Nb4GaC2P in P-6m2 by PBEsol => average DOS within approximately ±0.2 eV of the Fermi level 0.372 states/eV per atom
La2PdPtGe2N2 in P-4m2, +1.6% uniaxial strain along [110], other dimensions held by PBEsol => average DOS within approximately ±0.2 eV of the Fermi level 0.397 states/eV per atom, E_strained − E_unstrained 2.393 meV atom⁻¹, applied uniaxial stress (σ > 0 for tension) 2.726 GPa